Computed values

Formula  Symmetry  System  expt.  Theory  Work function Φ [eV]
Ta2Pd (117)  Fmmm, no. 69  -  -  r2SCAN  4.2
Zr2InN (10-11)  P6_3/mmc, no. 194  -  -  r2SCAN  3.8
Ta3Be2 (310)  P4/mbm, no. 127  -  -  r2SCAN  4.2
Hf2NiAl3  R-3m  (11-23) surface  -  r2SCAN  4.1
CoAl6 (101)  Cmcm, no. 63  treated as non-magnetic  -  PBEsol  4.2
Sc2Fe3Al (10-11)  P6_3/mmc, no. 194  -  -  r2SCAN  3.3
B2 MnNi (111)  Pm-3m, no. 221  -  -  r2SCAN  4.0
Ta2Nb2C3 (201)  C2/m, no. 12  -  -  r2SCAN  3.5
VPd6Al (111)  P4/mmm, no. 123  -  -  r2SCAN  4.5
C54 TiSi2  Fddd  (131) surface  TiSi2 (Fddd): work function 3.95 eV  r2SCAN  4.1
Ti6AuIn (211)  Pm-3, no. 200  -  -  PBEsol  3.9
CaAg6Ge2 (0001)  P-3m1, no. 164  -  -  r2SCAN+rVV10  2.3
FeCoB (110)  Fmmm, no. 69  -  -  r2SCAN  4.2
Sr2PdGa3 (11-24)  P-6m2, no. 187  -  -  r2SCAN  3.2
AlHf3N4  Pm-3m  (110) surface  -  r2SCAN  2.5
HfMoN2  Pnma  (012) surface  -  r2SCAN  3.2
PtSbSe  P213  (100) surface  -  r2SCAN  4.9
TmMn6Ga2Sn4 (0001)  P6/mmm, no. 191  -  -  r2SCAN  4.6
HfBeBi  Cmcm  (010) surface  -  r2SCAN+rVV10  4.2
GeSb3Te6  P21/m  (20-3) surface  -  r2SCAN+rVV10  4.9
Mg4CuIn3 (110)  P4/mmm, no. 123  -  -  r2SCAN  4.0
ZrTi2 (11-20)  P6/mmm, no. 191  -  -  r2SCAN  4.1
ScNi (110)  Pm-3m, no. 221  treated as non-magnetic  -  r2SCAN  3.6
LiNb2O5 (023)  Cmcm, no. 63  -  -  r2SCAN  3.2
perovskite CaNbO3 (121)  -  -  -  r2SCAN  3.0
Fe3Pt (0001)  P6_3/mmc, no. 194  -  -  r2SCAN  5.0
HgPd2Te3 (0001)  P-3m1, no. 164  -  -  PBEsol  4.8
μ-Ta7Ni6 (10-14)  -  treated as non-magnetic  -  r2SCAN  4.1
Pt8Si2B (101)  C2/m, no. 12  -  -  r2SCAN  5.2
YPtAs (11-28)  P6_3/mmc, no. 194  -  -  r2SCAN+rVV10  4.0
HfTiN2  P4/mmm  (110) surface  -  r2SCAN+rVV10  2.4
Sc4Sb3Se (201)  Cmmm, no. 65  -  -  r2SCAN  3.8